Calculated properties

| Formula | Case | Functional | Remark | Result |
|---|---|---|---|---|
| La,Gd-codoped polar orthorhombic (Pca2_1) Hf0.5Zr0.5O2 with La on 6.25% and Gd on 6.25% of the cation sites and compensating vacancies on 3.12% of the O sites | unstressed, one Hf14Zr14La2Gd2O62 special quasi-random structure, single-domain, long axis labelled 1, positive 3 along the polarization relative to the fluorite parent phase | LDA | not checked against measurements | piezoelectric constant e33 -1.14 C/m²; piezoelectric constant e31 -0.21 C/m²; piezoelectric constant e32 -0.98 C/m²; piezoelectric constant e15 0.22 C/m²; piezoelectric constant e24 0.81 C/m² |
| P-doped wurtzite GaN (8.33% anion substitution) | Ga48P4N44 supercell, zero stress, monodomain | r2SCAN | not checked against measurements | piezoelectric constant e33 0.64 C/m²; piezoelectric constant e31 -0.33 C/m²; piezoelectric constant e15 -0.23 C/m²; piezoelectric constant e31,f of a clamped film -0.48 C/m² |
| wurtzite ZnO with Ce on 4.17% of the cation sites and compensating vacancies on 4.17% of the cation sites | stress-free, one quasi-random Zn44Ce2O48 cell, single domain | HSE06 | not checked against measurements | piezoelectric constant e33 0.91 C/m²; piezoelectric constant e31 -0.66 C/m²; piezoelectric constant e15 -0.50 C/m²; piezoelectric constant e31,f of a clamped film -1.07 C/m² |
| wurtzite-structure ZnS with 16.7% of its cation sites occupied by Mg | single-domain, fully relaxed Zn40Mg8S48 supercell, one special quasi-random structure | r2SCAN | not checked against measurements | piezoelectric constant e33 0.25 C/m²; piezoelectric constant e31 -0.17 C/m²; piezoelectric constant e15 -0.13 C/m²; piezoelectric constant e31,f of a clamped film -0.25 C/m² |
| HfO2:K (Pca2₁, 6.25% cation-site substitution, 4.69% of O sites vacant for charge balance) | unstressed, one Hf30K2O61 special quasi-random structure, single-domain, long axis labelled 1, positive 3 along the polarization relative to the fluorite parent phase | r2SCAN | not checked against measurements; the polar phase is strongly distorted | piezoelectric constant e33 -1.37 C/m²; piezoelectric constant e31 -1.42 C/m²; piezoelectric constant e32 -1.47 C/m²; piezoelectric constant e15 -0.19 C/m²; piezoelectric constant e24 0.43 C/m² |
| polar o-Hf0.75Zr0.25O2 with 3.12% of the cations replaced by Ti | unstressed, one Hf23Zr8TiO64 special quasi-random structure, single-domain, long axis labelled 1, positive 3 along the polarization relative to the fluorite parent phase | HSE06 | not checked against measurements | piezoelectric constant e33 -1.57 C/m²; piezoelectric constant e31 -2.49 C/m²; piezoelectric constant e32 -1.79 C/m²; piezoelectric constant e15 -0.46 C/m²; piezoelectric constant e24 0.51 C/m² |
| Mg,Nb-codoped polar orthorhombic Hf0.5Zr0.5O2 (Pca2₁) with 6.25% Mg and 12.5% Nb on the cation sites | unstressed, one Hf13Zr13Nb4Mg2O64 special quasi-random structure, single-domain, long axis labelled 1, positive 3 along the polarization relative to the fluorite parent phase | HSE06 | not checked against measurements | piezoelectric constant e33 -1.55 C/m²; piezoelectric constant e31 -2.95 C/m²; piezoelectric constant e32 -1.89 C/m²; piezoelectric constant e15 -0.44 C/m²; piezoelectric constant e24 0.61 C/m² |
| Ga,V-codoped polar orthorhombic HfO2 (Pca2₁) with 9.38% Ga and 9.38% V on the cation sites | unstressed, one Hf26Ga3V3O64 special quasi-random structure, single-domain, long axis labelled 1, positive 3 along the polarization relative to the fluorite parent phase | LDA | not checked against measurements; functionals disagree widely | piezoelectric constant e33 -1.75 C/m² |
| orthorhombic Pca2_1 HfO2:Mg (3.12% of cation sites) with compensating vacancies on 1.56% and additional uncompensated vacancies on 1.56% of the O sites | unstressed, one Hf31MgO62 special quasi-random structure, single-domain, long axis labelled 1, positive 3 along the polarization relative to the fluorite parent phase | HSE06 | not checked against measurements | piezoelectric constant e33 -1.24 C/m²; piezoelectric constant e31 -1.63 C/m²; piezoelectric constant e32 -1.29 C/m²; piezoelectric constant e15 -0.28 C/m²; piezoelectric constant e24 0.55 C/m² |
| wurtzite GaN alloyed with Li and Ta at 4.17% and 4.17% of the cation sites, respectively | single-domain, fully relaxed Ga44Li2Ta2N48 supercell, one special quasi-random structure | r2SCAN | not checked against measurements | piezoelectric constant e33 0.80 C/m²; piezoelectric constant e31 -0.38 C/m²; piezoelectric constant e15 -0.25 C/m²; piezoelectric constant e31,f of a clamped film -0.59 C/m² |
| Hf0.25Zr0.75O2:Sc (Pca2₁, 12.5% cation-site substitution, 3.12% of O sites vacant for charge balance) | unstressed, one Zr21Hf7Sc4O62 special quasi-random structure, single-domain, long axis labelled 1, positive 3 along the polarization relative to the fluorite parent phase | HSE06 | not checked against measurements; the polar phase is strongly distorted; functionals disagree widely | piezoelectric constant e33 -0.37 C/m² |
| polar orthorhombic (Pca21) Hf0.75Zr0.25O2 with Si on 6.25% of the cation sites | stress-free, one quasi-random Hf23Zr7Si2O64 cell, single domain, axis 1 the long one and 3 along the polarization as counted from fluorite | LDA | not checked against measurements | piezoelectric constant e33 -1.91 C/m²; piezoelectric constant e31 -1.96 C/m²; piezoelectric constant e32 -1.63 C/m²; piezoelectric constant e15 -0.44 C/m²; piezoelectric constant e24 1.07 C/m² |
| Hf0.5Zr0.5O2:Zn (Pca2₁, 3.12% cation-site substitution, 1.56% of O sites vacant for charge balance) | (111) film with εxx = εyy = +2% in the film plane, one quasirandom Zr16Hf15ZnO63 supercell, monodomain, index 1 for the long axis, index 3 for the polarization direction relative to fluorite | r2SCAN | not checked against measurements | piezoelectric constant e33 -1.28 C/m²; piezoelectric constant e31 -2.87 C/m²; piezoelectric constant e32 -1.91 C/m²; piezoelectric constant e15 -0.43 C/m²; piezoelectric constant e24 0.64 C/m² |